Simulation summary

cubic Ru1 Ti1 (Pm-3m), solute Sc atoms, element-rich limits at μi = μi(pure element) or where a vacancy formation energy reaches zero, other compounds neglected / r2SCAN meta-GGA (remark: this method missed its lab check; this route is in doubt) / equilibrium Ea for Ti-vacancy-assisted diffusion from the ground-state site, Ru-rich 4.81 eV / activation energy for Ti-vacancy-mediated diffusion at equilibrium under Ti-rich conditions, referenced to the most stable site 6.51 eV
orthorhombic TiSi (titanium monosilicide) (Pnma), solute Mn atoms, element-rich limits at μi = μi(pure element) or where a vacancy formation energy reaches zero, other compounds neglected / optB86b-vdW on r2SCAN geometries (remark: the same calculation in r2SCAN missed its lab check) / activation energy for Ti-vacancy-mediated diffusion at equilibrium under Ti-rich conditions, referenced to the most stable site 7.54 eV / equilibrium Ea for Ti-vacancy-assisted diffusion from the ground-state site, Si-rich 4.56 eV
TiSi2 (Cmcm), dissolved V, rich limits set by the pure elements or spontaneous vacancies, ignoring other compounds / optB86b-vdW on r2SCAN geometries (remark: the same calculation in r2SCAN missed its lab check; this route is in doubt) / activation energy for Ti-vacancy-mediated diffusion at equilibrium under Ti-rich conditions, referenced to the most stable site 8.52 eV / equilibrium Ea for Ti-vacancy-assisted diffusion from the ground-state site, Si-rich 5.69 eV
tetragonal Ti2N (dititanium nitride) (P4_2/mnm), solute Fe atoms, element-rich limits at μi = μi(pure element) or where a vacancy formation energy reaches zero, other compounds neglected / r2SCAN meta-GGA (remark: this method missed its lab check) / activation energy for Ti-vacancy-mediated diffusion at equilibrium under Ti-rich conditions, referenced to the most stable site 5.87 eV / equilibrium Ea for Ti-vacancy-assisted diffusion from the ground-state site, N-rich 3.66 eV
hexagonal Ti5Si3 (pentatitanium trisilicide) (P6_3/mcm), solute K atoms, element-rich limits at μi = μi(pure element) or where a vacancy formation energy reaches zero, other compounds neglected / PBEsol on r2SCAN geometries (remark: the same calculation in r2SCAN missed its lab check) / activation energy for Ti-vacancy-mediated diffusion at equilibrium under Ti-rich conditions, referenced to the most stable site 5.36 eV / equilibrium Ea for Ti-vacancy-assisted diffusion from the ground-state site, Si-rich 4.02 eV